First-principles data

[DFT (r2SCAN)] CuMnP2O7 in No. 4: magnetization M = 0.36 μB per atom
[DFT-PBE] MgFe2O4 in No. 63: magnetization M = 0.00 μB per atom [measured: MgFe2O4 (spinel, Fd-3m): saturation moment per atom = 0.157 μB]
[DFT (r2SCAN)] CuMnAsO4 in No. 62: magnetization M = 0.00 μB per atom
[DFT-PBE] WMo2VS8 in P3m1, -1.5% biaxial strain in the (0001) plane: magnetization M = 0.05 μB per atom
[DFT-PBE] MnGaS2I in P2/m: magnetization M = 0.00 μB per atom
[DFT-PBEsol] CrNbN2 in No. 166, at 15 GPa: magnetization M = 0.43 μB per atom
[DFT-PBE] LaMnFeGe2 in I-4m2, +4.5% uniaxial strain along [110] (remark: doubtful): magnetization M = 0.33 μB per atom
[WC] Fe7Co4Pt3 in P4/mmm: magnetization M = 2.00 μB per atom
[DFT (LDA)] Co2GaSn in P4/mmm, at 3 GPa: magnetization M = 0.35 μB per atom
[AM05] HfMn3Fe3SiGe5 in No. 3, +1.6% biaxial strain in the (100) plane, other dimensions held: magnetization M = 0.76 μB per atom
[DFT (r2SCAN)] Sr3CrNiO6 in R-3c: magnetization M = 0.00 μB per atom
[DFT (LDA)] MnRu2Al in No. 139, -3% biaxial strain in the (001) plane, other dimensions held: magnetization M = 0.00 μB per atom
[DFT-PBEsol] BaMoS3 in No. 194, +1.6% biaxial strain in the (11-20) plane, other dimensions held: magnetization M = 0.26 μB per atom
[DFT (r2SCAN)] Hg2NiF4 in No. 74: magnetization M = 0.28 μB per atom
[DFT (LDA)] Nb2WVO8 in No. 35, -4.5% biaxial strain in the (001) plane, other dimensions held: magnetization M = 0.16 μB per atom
[RPBE] LaCrO2S in P4/mmm (remark: not the ground state): magnetization M = 0.60 μB per atom
[DFT (r2SCAN)] Y2NiCoO6 in P-6m2 (remark: not the ground state): magnetization M = 0.27 μB per atom
[RPBE] orthorhombic Co2Si, spins ferromagnetic: magnetization M = 0.22 μB per atom
[revPBE] Ba2MnHgS4 in No. 123: magnetization M = 0.53 μB per atom
[PBEsol+U] α-FeF3, +2.25% shear strain between [11-20] and [1-100]: magnetization M = 0.00 μB per atom
[optB88-vdW] NiCo2B in No. 62, +0.75% biaxial strain in the (001) plane: magnetization M = 0.58 μB per atom
[WC] L12 Pd3Fe, -1.2% biaxial strain in the (001) plane: magnetization M = 1.08 μB per atom [measured: unstrained Pd3Fe (Cu3Au type, Pm-3m): saturation moment per atom = 1.09 μB (0 K, ordered state)]
[DFT-PBEsol] CdCrMnO4 in No. 15: magnetization M = 0.00 μB per atom
[DFT-PBEsol] TiNbCrN3 in No. 156, on the lattice of TiNbMoN3: magnetization M = 0.40 μB per atom
[DFT-PBEsol] Fe3Co2Ni in No. 123, +5.4% shear strain between [100] and [001]: magnetization M = 2.04 μB per atom
[DFT (LDA)] Mn2AuAl in No. 47, +0.75% biaxial strain in the (001) plane: magnetization M = 1.40 μB per atom
[DFT (r2SCAN)] VTaO4 in No. 36, at 10 GPa: magnetization M = 0.33 μB per atom
[DFT-PBEsol] Ni in Im-3m: magnetization M = 0.50 μB per atom [measured: Ni (bcc, Im-3m): saturation moment per atom = 0.52 μB (film, grown on GaAs(100), thickness up to 3.5 nm)]
[DFT (LDA)] L11 NiCu, -1.2% biaxial strain in the (0001) plane (remark: doubtful): magnetization M = 0.00 μB per atom
[PBE+U] CoVO3F2 in No. 63: magnetization M = 0.57 μB per atom
[DFT-PBE] AgMn3Fe2O8 in No. 160, at 3 GPa: magnetization M = 1.14 μB per atom
[DFT-PBE] TiTaO4 in No. 65: magnetization M = 0.09 μB per atom